Computed values

When Sr6MgSi2 in Immm is calculated with r²SCAN, the mean Bader basin volume (Sr) is 27.6 Å³, the mean Bader basin volume (Mg) is 70.3 Å³ and the mean Bader basin volume (Si) is 44.9 Å³.

We ran r²SCAN on CuSnSbO6 in P4_2nm and found that its net moment is 0.00 μB/atom.

When Nd2CoGe2 in C2/m is calculated with r²SCAN (remark: 4f levels left out), the theoretical band gap is 0.00 eV.

When C14H13N3O3 in Cc is calculated with r2SCAN+rVV10, the electrons per atom (filled shells, N 2p) is 3.4 and the band centre from the valence band top (filled shells, N 2p) is -5.27 eV.

When CaPdZn in P-62m is calculated with r²SCAN, the volume is 19.8 Å³/atom.

When perovskite CaNiH3 is calculated with r²SCAN, the interband ε2 (3 eV) is 4.9 and the interband ε2 (5 eV) is 3.6.

When C19H17Cl2PPd in P-1 is calculated with r2SCAN+rVV10, the nearest neighbours (C–H) is 1.08 Å, the nearest neighbours (C–C) is 1.39 Å, the nearest neighbours (C–P) is 1.80 Å, the nearest neighbours (Pd–P) is 2.22 Å and the nearest neighbours (Pd–Cl) is 2.28 Å.

When C6H13N3O11P2Zn2 in P-1 is calculated with r2SCAN+rVV10 shifted to the HSE06 gap, the refractive index at long wavelengths is 1.62, the electronic permittivity is 2.62, the refractive index at 589 nm is 1.63, the birefringence at long wavelengths is 0.084, the birefringence at 589 nm is 0.090 and the Abbe number is 54.

We ran r2SCAN + SOC on TiCoRhSi in F-43m and found that its orbital moments (spins along a, Ti) is 0.007 μB, its orbital moments (spins along a, Co) is 0.034 μB and its orbital moments (spins along a, Rh) is 0.006 μB.

When CuAuSi in Fmmm is calculated with r²SCAN, the unscreened plasma energy of free electrons is 4.62 eV, the least unscreened plasma energy over polarisations is 3.78 eV, the lowest plasmon is 17.19 eV, the plasmonic quality −ε1/ε2 at 633 nm is 0.03, the sunlight absorbed by an opaque piece is 41 % and the daylight through a 10 nm film is 17 %.

We ran r2SCAN+rVV10 on CH8CuN2O5P2 in C2/c and found that its mean Bader basin volume (N) is 16.3 Å³, its mean Bader basin volume (H) is 5.8 Å³, its mean Bader basin volume (Cu) is 9.1 Å³, its mean Bader basin volume (C) is 4.0 Å³, its mean Bader basin volume (P) is 4.7 Å³ and its mean Bader basin volume (O) is 15.0 Å³.

When K2SeI6 in I4/m is calculated with r2SCAN+rVV10, the volume is 38.6 Å³/atom.

We ran r2SCAN+rVV10 shifted to the HSE06 gap on KCmSiS4 in P2_1 and found that its refractive index at 589 nm (nearly perpendicular to the ab plane) is 2.21, its refractive index at 589 nm (along b) is 2.26 and its refractive index at 589 nm (at 5° from a) is 2.32.

We ran r²SCAN on AgZn3 in P-6m2 and found that its electrons per atom (filled shells, Ag 4d) is 9.9, its band centre from the Fermi level (filled shells, Ag 4d) is -5.28 eV, its electrons per atom (filled shells, Zn 3d) is 10 and its band centre from the Fermi level (filled shells, Zn 3d) is -7.83 eV.

When YbPdGa in Pnma is calculated with r²SCAN (remark: metallic, and in good metals electrons carry most of the heat), the bulk over shear modulus is 3.79, the longitudinal sound speed is 3.46 km/s, the transverse sound speed is 1.53 km/s, the mean sound speed is 1.73 km/s, the Debye temperature is 191 K and the minimum lattice thermal conductivity is 0.50 W/(m K).

We ran r²SCAN on MgPdGa5 in P4/mmm and found that its mean interband ε2 from 800 to 2500 nm is 63.

When BaPdF5 in P-1 is calculated with r2SCAN shifted to the HSE06 gap, the theoretical onset above band gap is 0.06 eV, the onset of direct absorption at 10 per μm is 2.45 eV, the direct absorption at 589 nm is 0.00 per μm and the efficiency of an ideal solar cell 0.5 μm thick by direct absorption is 11.3 %.

When ScMoO4Cl in P4/nmm is calculated with r²SCAN, the mean electron mass is 1.10 m_e.

We ran r²SCAN on WNi2Rh2 in C2/m and found that its energy of formation is -0.09 eV/atom.

When BaGa2O3S in Imm2 is calculated with r²SCAN, the bulk over shear modulus is 1.98, the longitudinal sound speed is 4.93 km/s, the transverse sound speed is 2.71 km/s, the mean sound speed is 3.02 km/s, the Debye temperature is 347 K and the minimum lattice thermal conductivity is 0.86 W/(m K).

When Ni-MOF-74 (C8H2Ni2O6) is calculated with r2SCAN+rVV10, the quadrupole coupling size (H) is 0.199 MHz and the highest NQR line (H) is 0.152 MHz.

We ran r2SCAN+rVV10 on Cs6AuH5 in C2/m and found that its mean electron mass is 0.49 m_e.

We ran r2SCAN+U on RbNaNpCl6 in P-31c and found that its nearest neighbours (Np–Cl) is 2.62 Å, its nearest neighbours (Na–Cl) is 2.80 Å and its nearest neighbours (Rb–Cl) is 3.30 Å.

We ran r2SCAN+U on Rb4U3NbO12 in Im-3m and found that its net moment is 0.00 μB/atom.